Calculated properties

## 4H-silicon carbide, F dopant on a C site (F(C)), 4H polytype, charge +3, Cs symmetry, atom: the defect's F, with 4 Si as neighbours
HSE06 at r2SCAN's lattice results
Einstein wavenumber ν̃_E in the stiffest direction with the remaining atoms held fixed: 252 cm⁻¹

## α-quartz SiO2 [P3221], Zr on Si's site next to interstitial O, charge -2, C1 symmetry, atom: the defect's O, with 1 Si and 1 Zr as neighbours
RPBE at r2SCAN's lattice results
remark: further local modes may be missing
Einstein wavenumber ν̃_E in the stiffest direction with the remaining atoms held fixed: 775 cm⁻¹

## diamond cubic silicon, Si interstitial (Si(i)), charge 0, Cs but nearly C2v symmetry, atom: the defect's Si, with 6 Si as neighbours
RPBE at r2SCAN's lattice results
remark: the structure may be metastable in r2SCAN
Einstein wavenumber ν̃_E in the stiffest direction with the remaining atoms held fixed (supercell of 64 sites, one k-point): 367 cm⁻¹

## β-Si3N4 [P63/m], Al on Si's site next to Si on N's site, charge +4, Cs symmetry, atom: the defect's Al, with 4 N as neighbours
r2SCAN results
Einstein wavenumber ν̃_E in the stiffest direction with the remaining atoms held fixed: 531 cm⁻¹
Einstein wavenumber along the intermediate principal axis (all other atoms fixed): 377 cm⁻¹
single-atom vibrational frequency in the softest direction with all other atoms frozen: 334 cm⁻¹

## IGZO (InGaZnO4) [P2/m], Si-Al pair (Si(Ga)–Al(Ga)), Ga and Zn ordered in rows, charge +1, C1 but nearly Cs symmetry, atom: the defect's Al, with 4 O as neighbours
r2SCAN results
Einstein wavenumber ν̃_E in the stiffest direction with the remaining atoms held fixed: 552 cm⁻¹
Einstein wavenumber along the intermediate principal axis (all other atoms fixed): 507 cm⁻¹
single-atom vibrational frequency in the softest direction with all other atoms frozen: 425 cm⁻¹

## HfZrO4 [Pc], F on O's site next to N on O's site, polar orthorhombic phase, Hf and Zr in alternate (001) planes, charge +2, at a 3-fold site of O, C1 symmetry, atom: the defect's N, with 1 O, 2 Zr and 1 Hf as neighbours
r2SCAN results
remark: the structure may be metastable in r2SCAN
Einstein wavenumber ν̃_E in the stiffest direction with the remaining atoms held fixed: 678 cm⁻¹
Einstein wavenumber along the intermediate principal axis (all other atoms fixed): 515 cm⁻¹
single-atom vibrational frequency in the softest direction with all other atoms frozen: 426 cm⁻¹

## monoclinic hafnium dioxide [P21/c], Cu-Si pair (Cu(i)–Si(Hf)), charge -1, C1 symmetry, atom: the defect's Si, with 3 O and 1 Cu as neighbours
r2SCAN results
Einstein wavenumber ν̃_E in the stiffest direction with the remaining atoms held fixed: 596 cm⁻¹
Einstein wavenumber along the intermediate principal axis (all other atoms fixed): 517 cm⁻¹
single-atom vibrational frequency in the softest direction with all other atoms frozen: 465 cm⁻¹

## m-zirconium oxide, N-N pair (N(O)–N(O)), charge +3, at a 3-fold site of O, C1 symmetry, atom: one of the defect's two N, with 1 N and 3 Zr as neighbours
r2SCAN results
Einstein wavenumber ν̃_E in the stiffest direction with the remaining atoms held fixed: 1352 cm⁻¹
Einstein wavenumber along the intermediate principal axis (all other atoms fixed): 371 cm⁻¹
single-atom vibrational frequency in the softest direction with all other atoms frozen: 321 cm⁻¹

## zircon-type hafnium orthosilicate, H-Al pair (H(i)–Al(Si)), charge 0, C1 symmetry, atom: the defect's H, with 1 O and 1 Hf as neighbours
r2SCAN results
Einstein wavenumber ν̃_E in the stiffest direction with the remaining atoms held fixed: 3286 cm⁻¹
Einstein wavenumber along the intermediate principal axis (all other atoms fixed): 1135 cm⁻¹
single-atom vibrational frequency in the softest direction with all other atoms frozen: 731 cm⁻¹

## alpha-aluminium oxide [R-3c], N-C pair (N(O)–C(Al)), charge 0, C1 symmetry, atom: the defect's N, with 1 C and 3 Al as neighbours
r2SCAN results
Einstein wavenumber ν̃_E in the stiffest direction with the remaining atoms held fixed: 1074 cm⁻¹
Einstein wavenumber along the intermediate principal axis (all other atoms fixed): 701 cm⁻¹
single-atom vibrational frequency in the softest direction with all other atoms frozen: 502 cm⁻¹

## wurtzite gallium(III) nitride [P63mc], F dopant on a N site (F(N)), charge +2, C3v symmetry, atom: the defect's F, with 4 Ga as neighbours
r2SCAN results
Einstein wavenumber ν̃_E in the stiffest direction with the remaining atoms held fixed: 233 cm⁻¹
Einstein wavenumber along the intermediate principal axis (all other atoms fixed): 231 cm⁻¹
single-atom vibrational frequency in the softest direction with all other atoms frozen: 226 cm⁻¹
Einstein wavenumber ν̃_E in the stiffest direction with the remaining atoms held fixed (supercell of 72 sites, one k-point): 235 cm⁻¹

## bixbyite In2O3 [Ia-3], C on O's site next to N on O's site, charge +3, C1 symmetry, atom: the defect's C, with 1 N, 2 O and 1 In as neighbours
r2SCAN results
Einstein wavenumber ν̃_E in the stiffest direction with the remaining atoms held fixed: 1287 cm⁻¹
Einstein wavenumber along the intermediate principal axis (all other atoms fixed): 1039 cm⁻¹
single-atom vibrational frequency in the softest direction with all other atoms frozen: 714 cm⁻¹